DFT results

amorphous SiO2 film surface with an areal OH density of 4.1/nm², tricarbonyl(cycloheptatriene)molybdenum adsorbed on a full inhibitor layer of (dimethylamino)trimethylsilane (bound by SiMe3(NMe2) + H* → SiC3H9* + C2H7N; 2.8 per nm²), less one molecule per cell,, cell footprint 1.45 nm²
functional: transition-state theory on ωB97M-V//r2SCAN+rVV10
remark: not checked against measurements; one patch of a glass that a learned potential made; the slab has a lower form; with estimated vibrations
Arrhenius activation energy of molecular desorption (250 °C): 0.71 eV
log10 of the rate constant of molecular desorption in s⁻¹ (150 °C): 9.5
log10 of the rate constant of molecular desorption in s⁻¹ (250 °C): 11.1
log10 of the rate constant of molecular desorption in s⁻¹ (350 °C): 12.2